First-principles data

- a-In–Ga–Zn–O with cation ratio In:Ga:Zn = 2:1:1, In atom (bonded to 5 O at 2.05 to 2.29 Å), non-defective cell, melt-quench realization 3: HSE06 on r2SCAN geometries (remark: such values missed their lab check, which had only other elements; a learned potential made the glass) ¹¹⁵In NQCC (C_Q) 181 MHz
- amorphous-phase InGaZnO4, In atom (bonded to 5 O; 3.17 Å from the defect) at interstitial H (charge -1; as H on metal; nearest metals Zn at 1.7 Å, Zn at 1.8 Å, In at 2.2 Å, Zn at 2.5 Å and In at 3.2 Å): LAK on r2SCAN geometries (remark: such values missed their lab check, which had only other elements; a learned potential made the glass; usually not the lowest form at this charge) ¹¹⁵In NQCC (C_Q) -167 MHz
- a-In–Ga–Zn–O with cation ratio In:Ga:Zn = 2:2:1, In atom (bonded to 5 O and 1 H; to 5 O without the defect; 2.11 Å from the defect) at interstitial H (charge -1; as H on metal; nearest metals Zn at 1.6 Å, In at 2.1 Å, Ga at 2.7 Å, In at 2.8 Å and In at 3.3 Å): r²SCAN (remark: such values missed their lab check, which had only other elements; a learned potential made the glass; usually not the lowest form at this charge; includes a lasting rearrangement of the glass) ¹¹⁵In NQCC (C_Q) -177 MHz, EFG asymmetry parameter η 0.48
- amorphous indium-zinc oxide (5:1 In:Zn), In atom (bonded to 6 O; to 5 O without the defect; 2.65 Å from the defect) at interstitial H (charge +1; as a hydroxyl; nearest metals In at 2.5 Å, In at 2.6 Å, In at 2.7 Å, In at 2.9 Å and In at 3.0 Å): LAK on r2SCAN geometries (remark: such values missed their lab check, which had only other elements; a learned potential made the glass) ¹¹⁵In NQCC (C_Q) 170 MHz
- amorphous-phase In2O3, In atom (with a share of the trapped electrons; neighbours O at 2.13, 2.16 and 2.19 Å; nearest metal In at 3.18 Å; 2.95 Å from the defect) at interstitial H (charge -1; as a hydroxyl; nearest metals In at 2.9 Å, In at 2.9 Å, In at 2.9 Å, In at 3.0 Å and In at 3.0 Å): LAK on r2SCAN geometries (remark: such values missed their lab check, which had only other elements; a learned potential made the glass; it may ionize in a larger cell; metals trap two of the electrons, and in HSE06 such forms are almost never as stable as charge +1; includes a lasting rearrangement of the glass) ¹¹⁵In NQCC (C_Q) 181 MHz, EFG asymmetry parameter η 0.77
- a-In–Ga–Zn–O with cation ratio In:Ga:Zn = 10:1:1, In atom (bonded to 6 O at 2.14 to 2.36 Å), non-defective cell, melt-quench realization 2: r2SCAN with semicore states (remark: such values missed their lab check, which had only other elements; a learned potential made the glass) ¹¹⁵In NQCC (C_Q) 200 MHz
- a-In–Ga–Zn–O with cation ratio In:Ga:Zn = 3:1:2, In atom (bonded to 6 O at 2.07 to 2.55 Å), non-defective cell, melt-quench realization 1: LAK on r2SCAN geometries (remark: such values missed their lab check, which had only other elements; a learned potential made the glass) ¹¹⁵In NQCC (C_Q) -336 MHz
- amorphous In-Ga oxide (In:Ga = 2:1), In atom (bonded to 6 O; 3.56 Å from the defect) at interstitial H (charge -1; as H on metal; nearest metals In at 1.8 Å, In at 2.2 Å, In at 2.5 Å, In at 3.0 Å and In at 3.2 Å): HSE06 on r2SCAN geometries (remark: such values missed their lab check, which had only other elements; a learned potential made the glass; usually not the lowest form at this charge; includes a lasting rearrangement of the glass) ¹¹⁵In NQCC (C_Q) -418 MHz
- a-In–Ga–Zn–O with cation ratio In:Ga:Zn = 5:1:6, In atom (bonded to 5 O; to 6 O without the defect; 2.53 Å from the defect) at an O vacancy (charge +2; the missing O was bonded to 4 In; nearest metals In at 1.7 Å, In at 2.1 Å, In at 2.3 Å, In at 2.5 Å and Zn at 3.2 Å): HSE06 on r2SCAN geometries (remark: such values missed their lab check, which had only other elements; a learned potential made the glass; includes a lasting rearrangement of the glass) ¹¹⁵In NQCC (C_Q) -102 MHz
- a-In–Ga–Zn–O with cation ratio In:Ga:Zn = 3:1:1, In atom (bonded to 6 O; 3.38 Å from the defect) at interstitial H (charge -1; as a hydroxyl; nearest metals In at 2.4 Å, In at 2.5 Å, In at 2.9 Å, Ga at 2.9 Å and Ga at 3.3 Å): HSE06 on r2SCAN geometries (remark: such values missed their lab check, which had only other elements; a learned potential made the glass; metals trap two of the electrons, and in HSE06 such forms are almost never as stable as charge +1) ¹¹⁵In NQCC (C_Q) 192 MHz
- amorphous In-Ga-Zn oxide (In:Ga:Zn = 1:2:1), In atom (bonded to 6 O at 2.08 to 2.37 Å), defect-free, quenched sample 1: r2SCAN with semicore states (remark: such values missed their lab check, which had only other elements; a learned potential made the glass) ¹¹⁵In NQCC (C_Q) 254 MHz
- amorphous In-Ga-Zn oxide (In:Ga:Zn = 4:1:1), In atom (bonded to 6 O; 3.87 Å from the defect) at an O vacancy (charge 0; the missing O was bonded to 3 In; nearest metals In at 1.5 Å, In at 1.9 Å, In at 2.9 Å, In at 3.5 Å and In at 3.7 Å): LAK on r2SCAN geometries (remark: such values missed their lab check, which had only other elements; a learned potential made the glass; the structure isn't a minimum in HSE06) ¹¹⁵In NQCC (C_Q) 132 MHz
- a-In–Ga–Zn–O with cation ratio In:Ga:Zn = 1:1:2, In atom (bonded to 6 O; 2.71 Å from the defect) at interstitial H (charge +1; as a hydroxyl; nearest metals Zn at 2.2 Å, Zn at 2.4 Å, Zn at 2.5 Å, Ga at 2.5 Å and In at 2.7 Å): LAK on r2SCAN geometries (remark: such values missed their lab check, which had only other elements; a learned potential made the glass) ¹¹⁵In NQCC (C_Q) 202 MHz
- amorphous In-Ga-Zn oxide (In:Ga:Zn = 5:1:3), In atom (bonded to 6 O at 2.12 to 2.58 Å), defect-free, quenched sample 3: LAK on r2SCAN geometries (remark: such values missed their lab check, which had only other elements; a learned potential made the glass) ¹¹⁵In NQCC (C_Q) 179 MHz
- amorphous In-Zn oxide (In:Zn = 1:1), In atom (bonded to 6 O; 2.30 Å from the defect) at an O vacancy holding one H (charge +1; as H on metal; the missing O was bonded to 3 In and 1 Zn; nearest metals In at 2.0 Å, In at 2.3 Å, In at 2.5 Å, Zn at 2.6 Å and Zn at 2.6 Å): LAK on r2SCAN geometries (remark: such values missed their lab check, which had only other elements; a learned potential made the glass; the sign means little, as η is near 1) ¹¹⁵In NQCC (C_Q) 151 MHz
- a-In–Ga–Zn–O with cation ratio In:Ga:Zn = 2:1:2, In atom (bonded to 5 O; to 6 O without the defect; 2.58 Å from the defect) at an O vacancy holding one H (charge +1; as H on metal; the missing O was bonded to 3 In; nearest metals In at 2.1 Å, In at 2.1 Å, In at 2.6 Å, In at 3.3 Å and Zn at 3.5 Å): r²SCAN (remark: such values missed their lab check, which had only other elements; a learned potential made the glass) ¹¹⁵In NQCC (C_Q) -309 MHz, EFG asymmetry parameter η 0.67
- a-In–Ga–Zn–O with cation ratio In:Ga:Zn = 1:3:2, In atom (bonded to 5 O; 3.94 Å from the defect) at an O vacancy (charge 0; the missing O was bonded to 3 Ga; nearest metals Ga at 1.4 Å, Ga at 1.6 Å, Ga at 3.3 Å, Zn at 3.3 Å and Zn at 3.3 Å): r²SCAN (remark: such values missed their lab check, which had only other elements; a learned potential made the glass) ¹¹⁵In NQCC (C_Q) -219 MHz, EFG asymmetry parameter η 0.53
- amorphous indium-gallium oxide (1:2 In:Ga), In atom (bonded to 5 O; 3.85 Å from the defect) at an O vacancy (charge +2; the missing O was bonded to 4 Ga; nearest metals Ga at 2.1 Å, Ga at 2.1 Å, Ga at 2.1 Å, Ga at 2.2 Å and Ga at 3.3 Å): LAK on r2SCAN geometries (remark: such values missed their lab check, which had only other elements; a learned potential made the glass) ¹¹⁵In NQCC (C_Q) -212 MHz